{"formula": "TiZr3SSe7", "sg": "P3m1", "xc": "r2SCAN+D3(BJ)", "volume per atom [Å^3/atom]": 24}
{"formula": "AlBN2", "sg": "P-4m2", "case": "at 7.5 gigapascals", "xc": "r²SCAN", "volume per atom [Å^3/atom]": 8}
{"formula": "ordered In0.25Al0.75As", "sg": "Pmm2", "xc": "GFN1-xTB (tight binding)", "volume per atom [Å^3/atom]": 23}
{"formula": "TaAu2", "sg": "P21/m", "xc": "PET-OMat-S (machine-learned potential)", "volume per atom [Å^3/atom]": 18}